DFT results

Compound  Symmetry  Method  Harmonic average of the effective mass of holes over crystal directions [m_e]
ordered Si1.5Ge0.5C3  Cm  vdW-DF3-opt2  0.385